First-principles data

Compound  Space group  Case  Theory  Remark  Result
FeIr4Zn  -  (110) film, roughly 8 Å in thickness, outermost Fe sites occupied by Mn  HSE06  -  mean density of states in a window of roughly ±0.2 eV centred on EF 0.552 states/eV per atom; spin polarization near EF -1.84 %; maximum local spin moment 4.146 μB
Sb2Ga2STe3Se2  #8  -  optB88-vdW  doubtful: it includes the strain energy of another functional's geometry  ΔE_mix vs. Cm Sb2Ga2SSe5 and Cm Sb2Ga2STe5 20.52 meV per atom
Y2ScAlO6(010) surface  #14  11.1 Å slab  HSE12  -  electron affinity 1.9 eV
Sn5SiGe4  Cm  -  optB88-vdW  doubtful: it includes the strain energy of another functional's geometry  ΔE_mix vs. Cm SnGe and Cm SnSi 5.696 meV per atom
Ir5Pd(10-10) surface  #164  4.7 Å slab  BLYP  -  mean density of states in a window of roughly ±0.2 eV centred on EF 1.571 states/eV per atom
Co5Cu2(11-20) surface  #166  6.2 Å slab  LDA  -  magnetization M 1.2 μB/atom
CdSn4Te5  #87  -  sX-LDA  -  calculated Eg 0.0 eV
Hf2ZrC2N(11-20) surface  #156  6.5 Å slab  MACE-MPA-0 (machine-learned potential)  -  surface energy σ 2.9 J m-2
W3P  #5  S substituting for P (S_P), site fraction 1/8  LDA  -  mean density of states in a window of roughly ±0.4 eV centred on EF 0.611 states/eV per atom
Nb5GaSn2  C2/c  neutral Sn vacancy, 32-atom cell  PBEsol  -  mean outward NN displacement Δr around the defect -0.123 Å; maximum change in position of a host atom 0.277 Å
Nb2CoNi3  #194  -  HISS  -  magnetization M 0.8 μB/atom
Y3InS  #63  -  PBEsol  -  E_form -1.2 eV/atom